First-principles data

Formula	Symmetry	Case	Functional	Remark	Result
Sn2Ge2SeSTe2	Pm	-	HSE06 hybrid DFT	-	calculated band gap 0.82 eV
MgCdZnHgSe4	Pmm2	1 + 1 superlattice	HSE06 hybrid DFT	-	calculated band gap 1.46 eV
tetragonal intermetallic MoRh2Al3	P4/mmm	-	r2SCAN meta-GGA	-	magnetic moment 0.10 μB per atom
tetragonal intermetallic Fe2Co4AlGa	P4/nmm	superlattice, 2/2 stacking	DFT (PBEsol)	-	formation energy -0.30 eV per atom
Sn4S2Se5Te	P3m1	-	HSE06+D3(BJ)	-	density of states within about 0.4 eV of the Fermi level 0.102 states/eV per atom
WCo4Pt	F-43m	-	MVS	-	density of states within about 0.4 eV of the Fermi level 1.165 states/eV per atom; spin polarisation near the Fermi level -61.01 %; largest spin moment on one atom 1.779 μB
orthorhombic intermetallic HfZrGa2Sn4	Cmmm	superlattice, 1/1 stacking	DFT (PBEsol)	-	calculated band gap 0.00 eV
tetragonal copper nickel indium antimonide (Cu2Ni2InSb)	P-4m2	superlattice, 2/2 stacking	r2SCAN meta-GGA	-	volume 14.5 Å³ per atom
tetragonal TiRh4ZnCdAl	P4/mmm	superlattice, 1/1 stacking	AM05	-	density of states within about 0.4 eV of the Fermi level 0.274 states/eV per atom
monoclinic In2Ga2AsPSb2	P2	superlattice, 2/2 stacking	r2SCAN meta-GGA	doubtful	refractive index at 589 nm 3.566; extinction coefficient at 193 nm 2.442
tetragonal HfFeIr2Co2Ga2	P-4m2	-	HSEsol	-	density of states within about 0.4 eV of the Fermi level 0.193 states/eV per atom; spin polarisation near the Fermi level 91.16 %; largest spin moment on one atom 3.351 μB
monoclinic Sc6BC	P2/m	superlattice, 1/1 stacking	DFT (PBEsol)	-	volume 19.8 Å³ per atom
tetragonal strontium magnesium antimonide (SrMgSb)	I4/mmm	-	HSE06 hybrid DFT	doubtful: it includes the strain energy of another functional's geometry	formation energy -0.83 eV per atom
Sc2VPO8	I-4m2	1 + 1 superlattice	vdW-DF-cx	doubtful: it includes the strain energy of another functional's geometry	formation energy -3.09 eV per atom
orthorhombic Gd2B3C2	Cmmm	-	DFT (PBEsol)	-	volume 12.1 Å³ per atom
tetragonal cesium gold sulfide (CsAuS2)	P4/mbm	-	HSE06 hybrid DFT	-	formation energy -0.61 eV per atom
monoclinic Ga2Bi2SeS	P2/m	superlattice, 2/2 stacking	MS0	-	electron effective mass 0.27 electron masses
FePdNi4	P-3m1	1 + 1 superlattice	DFT (PBEsol)	-	formation energy 0.06 eV per atom
orthorhombic intermetallic Sc3Ru2Fe	Cmmm	-	PET-OMat-S (machine-learned potential)	-	formation energy -0.34 eV per atom
orthorhombic iron ruthenium aluminum phosphide (FeRuAlP)	Pmm2	superlattice, 2/2 stacking	DFT (PBEsol)	-	formation energy -0.34 eV per atom
orthorhombic intermetallic Mn3Fe3Co2	Pmm2	superlattice, 1/1 stacking	PET-OMat-S (machine-learned potential)	-	bulk modulus 261 GPa
orthorhombic TiCo2CuAlGa	Pmc21	superlattice, 2/2 stacking	PET-OMat-S (machine-learned potential)	-	formation energy -0.35 eV per atom
Cu2SnSb	P-6m2	-	MS2	-	calculated band gap 0.00 eV
SnGeSe4	I-4	1 + 1 superlattice	HSE06 hybrid DFT	-	calculated band gap 2.37 eV